According to r2SCAN+U, MgNi₂O₃ (space group Immm) has a hull distance of 3 meV/atom and a density ρ of 5.72 g/cm^3.
According to HSE06 with spin–orbit coupling, electrons in Zn2ScSbO6 (space group R3) has a thermopower at 900 K for a doping level of 1e+18 cm⁻³ of -500 μV/K, a thermopower at 900 K for a doping level of 1e+19 cm⁻³ of -305 μV/K and a thermopower at 900 K for a doping level of 1e+20 cm⁻³ of -130 μV/K.
According to r²SCAN, ZnGeN₂ (space group I4̄2d) (at a temperature of 600 K) has a wavenumber below which modes carry 50% of the heat in a polycrystal with 100 nm grains of 108 1/cm and a wavenumber below which modes carry 90% of the heat in a polycrystal with 100 nm grains of 229 1/cm.
At the r2SCAN+U level, NiHfF₆ (space group R3̄) (at a temperature of 300 K) shows a cubic anharmonicity of the forces at classical thermal amplitudes as a percentage of the harmonic term of 20, a 4ph percentage of the scattering rate of heat-carrying modes of 15 and a Wigner coherence term as a percentage of total κL of 8.
At the r2SCAN+U level, Fe₂ZrO₅ (space group Cmcm) (at a temperature of 600 K) shows a frequency ω at which the normalized cumulative κL reaches 50% of 59 1/cm and a frequency ω at which the normalized cumulative κL reaches 90% of 272 1/cm.
According to r2SCAN+U+rVV10, CoO₂ (space group C2/m) (at a temperature of 600 K) has a wavenumber below which modes carry 50% of the heat in a polycrystal with 100 nm grains of 193 1/cm and a wavenumber below which modes carry 90% of the heat in a polycrystal with 100 nm grains of 398 1/cm.
At the r2SCAN+rVV10 level, CsAgO (space group I4/mmm) (at a temperature of 300 K) shows a wavenumber below which modes carry 50% of the heat in a polycrystal with 100 nm grains of 35 1/cm and a wavenumber below which modes carry 90% of the heat in a polycrystal with 100 nm grains of 71 1/cm.
At the r²SCAN level, marcasite-type RuSb₂ shows an average linear thermal expansion coefficient at 1000 K of 7.7 ppm/°C and an average linear thermal expansion coefficient at 1300 K of 7.8 ppm/°C.
According to r2SCAN+rVV10, BiMgO₂F (space group P4mm) (at a temperature of 300 K) has a cubic anharmonicity of the forces at classical thermal amplitudes as a percentage of the harmonic term of 15, a 4ph percentage of the scattering rate of heat-carrying modes of 14 and a Wigner coherence term as a percentage of total κL of 3.
At the r2SCAN with spin–orbit coupling level, SnAs₄Se₇ (space group P3̄m1) (remark: The undoped crystal's own electrons and holes change the coefficient by 10 μV/K or more up to 10¹⁸ per cm³ at 300 K, up to 10¹⁹ at 600 K and up to 10²⁰ at 900 K, and the second set's often at heavier doping and lower temperature too. Those values, of which some even have their sign reversed, hang on the gap, and on giving electrons and holes the same relaxation time. r2SCAN usually makes a gap too narrow. HSE06 gives these bands a gap of 0.42 eV) shows an undoped Seebeck coefficient at room temperature in the density-of-states scattering model of -491 μV/K, an undoped Seebeck coefficient at 600 K in the density-of-states scattering model of -243 μV/K and an undoped Seebeck coefficient at 900 K in the density-of-states scattering model of -157 μV/K.
At the r²SCAN level, Zr₂FePdSb₂ (space group I4̄2d) shows a maximum longitudinal piezoelectric stress coefficient of 0.67 C/m2, a maximum longitudinal piezoelectric strain coefficient of 5.2 pC/N, a largest shear piezoelectric strain coefficient of 13.2 pC/N, a magnitude of dh of 0.0 pC/N, a maximum longitudinal piezoelectric voltage coefficient of 19.8 mV m/N and a square of the maximum thickness-mode electromechanical coupling factor of 0.8 %.
At the r²SCAN level, BiScO₄ (space group Cmmm) shows a root-mean-square displacement of Bi along one axis at 298 K of 0.060 Å, a root-mean-square displacement of Sc along one axis at 298 K of 0.068 Å and a root-mean-square displacement of O along one axis at 298 K of 0.083 Å.
According to r²SCAN, LiNb2O5 (space group Cmcm) has a resistivity at room temperature with current parallel to a of 27 micro-ohm cm, an electrical resistivity along the b axis at room temperature of 3600 micro-ohm cm and a resistivity parallel to c at room temperature of 440 micro-ohm cm.
According to r2SCAN+rVV10, SnSbSe₃ (space group P2₁/m) has a F_vib(50 K) of 18 meV/atom, a F_vib(100 K) of 11 meV/atom, a F_vib(200 K) of -18 meV/atom, a F_vib(298 K) of -58 meV/atom, a F_vib(600 K) of -227 meV/atom and a F_vib(1000 K) of -511 meV/atom.
At the r²SCAN level, Sm₂Tc₂O₇ (space group Fd3̄m) (at a temperature of 300 K) shows a cubic anharmonicity of the forces at classical thermal amplitudes as a percentage of the harmonic term of 14, a 4ph percentage of the scattering rate of heat-carrying modes of 13 and a Wigner coherence term as a percentage of total κL of 12.
At the GGA-PBEsol level, L10 FePd (space group P4/mmm) shows a minority-spin electron-phonon coupling constant λ of 0.46 and a transport e-ph coupling strength of minority-spin electrons of 0.50.
At the HSE06 with spin–orbit coupling level, electrons in marcasite-type RuP2 (space group Pnnm) shows a thermopower at 900 K for a doping level of 1e+18 cm⁻³ of -564 μV/K, a thermopower at 900 K for a doping level of 1e+19 cm⁻³ of -454 μV/K, a thermopower at 900 K for a doping level of 1e+20 cm⁻³ of -262 μV/K and a thermopower at 900 K for a doping level of 1e+21 cm⁻³ of -106 μV/K.
At the r²SCAN level, K₃LuSi₂O₇ (space group P6₃/mmc) (remark: has imaginary modes; without LO-TO splitting) shows an ω_max(Γ) of 1102 1/cm.
At the r²SCAN level, cubic ZnIn2S4 (space group Fd-3m) shows a slope of the VB edge energy vs. temperature at room temperature in a fixed cell of 0.30 meV/K, a fixed-lattice zero-point renormalisation of the valence band edge of 89 meV and a phonon-induced shift of the valence band top at room temperature in a fixed cell of 148 meV.
According to HSE06 with spin–orbit coupling, electrons in CsSb2S4 (space group P-1) has a thermopower at 600 K for a doping level of 1e+18 cm⁻³ of -566 μV/K, a thermopower at 600 K for a doping level of 1e+19 cm⁻³ of -368 μV/K, a thermopower at 600 K for a doping level of 1e+20 cm⁻³ of -180 μV/K and a thermopower at 600 K for a doping level of 1e+21 cm⁻³ of -42 μV/K.
At the r2SCAN+U level, Y₄MgV₃O₁₂ (space group P1̄) (remark: without LO-TO splitting) shows an ω_max(Γ) of 680 1/cm.
According to r2SCAN with spin–orbit coupling, valence-band holes in SrAg₂Se₂ (space group P3̄m1) (remark: The undoped crystal's own electrons and holes change the coefficient by 10 μV/K or more up to 10¹⁸ per cm³ at 900 K, and the second set's often at heavier doping and lower temperature too. Those values hang on the gap, and on giving electrons and holes the same relaxation time. r2SCAN usually makes a gap too narrow. HSE06 gives these bands a gap of 1.39 eV) has a peak thermoelectric power factor per relaxation time at room temperature of 9.6 ×10¹⁰ W/(m K² s), a peak thermoelectric power factor per relaxation time at 600 K of 33 ×10¹⁰ W/(m K² s) and a peak thermoelectric power factor per relaxation time at 900 K of 60 ×10¹⁰ W/(m K² s).
At the r²SCAN level, Zr3Pd4Bi2Sb2 (space group I-42m) (at 300 K) shows a Λ_median of heat-carrying phonons of 110 nm, a median speed of heat-carrying phonons of 2.0 km/s and a τ_median of heat-conducting phonons of 42 ps.
At the HSE level, valence-band holes in TlTmS₂ (space group R3̄m) shows a peak thermoelectric power factor per relaxation time at room temperature of 3.0 ×10¹⁰ W/(m K² s), a peak thermoelectric power factor per relaxation time at 600 K of 8.1 ×10¹⁰ W/(m K² s) and a peak thermoelectric power factor per relaxation time at 900 K of 15 ×10¹⁰ W/(m K² s).